Q: What does r2SCAN give for HfZrTi2O8 (Cm) (-1.6% biaxial strain in the (001) plane)?
A: The hole mass (harmonic mean over directions) is 1.766 m_e, the energy relative to the unstrained cell is 5.428 meV/atom and the mean in-plane stress, positive in tension is -3.760 GPa.

Task: estimate the PBEsol result for Mg2Pb3Se3S2 (Imm2) (+1.5% uniaxial strain along [100]).
Answer: hole mass (harmonic mean over directions) 0.294 m_e, energy relative to the unstrained cell 1.230 meV/atom and uniaxial stress, positive in tension 1.106 GPa

Q: What does SCAN give for tetragonal Cl4GeLi2 (I4/mmm)?
A: The hole mass (harmonic mean over directions) is 0.179 m_e.

Q: What does r2SCAN+D4 give for monoclinic C6H8N2O2 (P2_1/c)?
A: The hole mass (harmonic mean over directions) is 2.876 m_e.

Q: What does TASK give for monoclinic magnesium germanium nitride (MgGeN2) (Cm) (remark: doubtful)?
A: The hole mass (harmonic mean over directions) is 1.460 m_e.

Q: What does PBEsol give for hexagonal LiNbTe2 (P6_3/mmc)?
A: The hole mass (harmonic mean over directions) is 0.882 m_e, the shear modulus (Hill average) is 36.64 GPa, the Young's modulus (Hill average) is 90.35 GPa, the elastic constant C11 is 115.8 GPa and the elastic constant C12 is 30.35 GPa.

Task: estimate the vdW-DF-cx result for orthorhombic Al2LaO6Y (Imm2) (under 6 GPa) (remark: doubtful).
Answer: hole mass (harmonic mean over directions) 1.040 m_e

Q: What does PBEsol give for Cs2SnPbSe6 (P1) (-1% biaxial strain in the (001) plane) (remark: doubtful)?
A: The hole mass (harmonic mean over directions) is 1.607 m_e.

Task: estimate the mBJ result for GeO2 (Ama2) (remark: doubtful).
Answer: hole mass (harmonic mean over directions) 6.748 m_e

Q: What does r2SCAN+D3(BJ) give for triclinic BrClIY (P-1) (+1% strain along [010], no Poisson relaxation)?
A: The hole mass (harmonic mean over directions) is 3.761 m_e, the energy relative to the unstrained cell is 0.677 meV/atom and the uniaxial stress, positive in tension is 0.709 GPa.

Task: estimate the r2SCAN result for trigonal CrCsO6S (P312) (remark: doubtful).
Answer: hole mass (harmonic mean over directions) 1.538 m_e

Task: estimate the r2SCAN-L result for tetragonal GeMoN4Na2 (I-4).
Answer: hole mass (harmonic mean over directions) 2.045 m_e

Task: estimate the PBEsol result for monoclinic Al2N4SnZn (Pm).
Answer: hole mass (harmonic mean over directions) 0.494 m_e, shear modulus (Hill average) 86.15 GPa, Young's modulus (Hill average) 221.3 GPa, Poisson's ratio (Hill average) 0.285 and longitudinal speed of sound in a polycrystal 7.472 km/s

Q: What does r2SCAN give for monoclinic GeLi2S4Sn (Cm) (-1.5% (100) biaxial strain) (remark: doubtful)?
A: The hole mass (harmonic mean over directions) is 0.636 m_e.

Task: estimate the r2SCAN+D3(BJ) result for C2F4 (P21/c) (at 2 GPa) (remark: doubtful).
Answer: hole mass (harmonic mean over directions) 3.599 m_e

Q: What does PBEsol give for trigonal Cd2SSe3Zn2 (P3m1)?
A: The hole mass (harmonic mean over directions) is 0.266 m_e, the shear modulus (Hill average) is 20.13 GPa, the Young's modulus (Hill average) is 54.29 GPa, the elastic constant C11 is 85.98 GPa and the elastic constant C12 is 46.55 GPa.

Q: What does SCAN+rVV10 give for orthorhombic CdHg2MgSe4 (Pmm2)?
A: The hole mass (harmonic mean over directions) is 0.149 m_e.

Q: What does mBJ give for monoclinic KOTl (C2/m) (-3.6% strain along [010], no Poisson relaxation)?
A: The hole mass (harmonic mean over directions) is 1.472 m_e.

Q: What does r2SCAN+D3(BJ) give for trigonal Hf2S5SeSn (P3m1) (+3% equibiaxial strain in (0001), other strain components zero)?
A: The hole mass (harmonic mean over directions) is 0.363 m_e, the energy relative to the unstrained cell is 20.69 meV/atom and the mean in-plane stress, positive in tension is 4.631 GPa.

Q: What does vdW-DF-cx give for C16H10CdN4O2 (P-1)?
A: The hole mass (harmonic mean over directions) is 2.505 m_e.

Q: What does PBEsol give for monoclinic BaCa5O6 (C2/m) (+3% equibiaxial strain in (001), other strain components zero) (remark: doubtful)?
A: The hole mass (harmonic mean over directions) is 1.309 m_e.

Q: What does LDA give for rhombohedral Mg4S5Zn (R3m) (+0.75% strain applied along the [11-20] axis)?
A: The hole mass (harmonic mean over directions) is 0.666 m_e.

Q: What does r2SCAN give for monoclinic Ge2O6TiZr (Pm)?
A: The hole mass (harmonic mean over directions) is 1.521 m_e.

Q: What does TASK give for IrAsTe (Pca21) (-0.75% uniaxial strain along [010])?
A: The hole mass (harmonic mean over directions) is 0.320 m_e and the median energy of the optical transitions is 4.231 eV.

Task: estimate the r2SCAN+D3(BJ) result for trigonal zinc(II) oxide (ZnO) (P3m1) (+2.4% (0001) biaxial strain).
Answer: hole mass (harmonic mean over directions) 0.548 m_e
In the lab, unstrained ZnO (wurtzite, P63mc) shows a hole mass of 0.59 m_e.

Task: estimate the r2SCAN result for monoclinic C3GeSi2 (Cm) (-1.6% (100) biaxial strain).
Answer: hole mass (harmonic mean over directions) 0.616 m_e and mean in-plane stress, positive in tension -9.988 GPa

Q: What does PBEsol+D3(BJ) give for Cu2CdSiTe4 (Ama2)?
A: The hole mass (harmonic mean over directions) is 0.157 m_e.

Q: What does rVV10 give for triclinic C9H6AuClN3PS3 (P-1) (under 2 GPa)?
A: The hole mass (harmonic mean over directions) is 1.598 m_e.

Q: What does r2SCAN+SOC give for hexagonal CuLa3S7Zr (P6_3)?
A: The hole mass (harmonic mean over directions) is 1.649 m_e.

Q: What does LDA give for monoclinic Br2Cl2In2Pb (C2/m) (+1.2% (001) biaxial strain)?
A: The hole mass (harmonic mean over directions) is 0.704 m_e.

Task: estimate the rVV10 result for r-BN (R3m) (at 3 GPa) (remark: doubtful).
Answer: hole mass (harmonic mean over directions) 0.918 m_e

Task: estimate the r2SCAN result for monoclinic HKSe (P2_1/m) (remark: doubtful: it relaxed to a cell whose proportions differ from the given one's by over 8%).
Answer: hole mass (harmonic mean over directions) 0.911 m_e, shear modulus (Hill average) 6.34 GPa, Young's modulus (Hill average) 16.56 GPa, Poisson's ratio (Hill average) 0.306 and longitudinal speed of sound in a polycrystal 2.977 km/s